We ran HSE06 on r²SCAN geometries on an O atom (bonded to 2 In and 1 Ga; 3.76 Å from the defect) at an O vacancy (charge 0; the missing O was bonded to 1 In and 2 Ga; nearest metals Ga at 1.4 Å, In at 1.9 Å, Ga at 2.0 Å, In at 3.5 Å and In at 3.6 Å) in amorphous phase of In-Ga-Zn-O with 4:1:1 cation stoichiometry (remark: such values missed their lab check; a learned potential made the glass) and found that its C_Q(¹⁷O) is 5.16 MHz.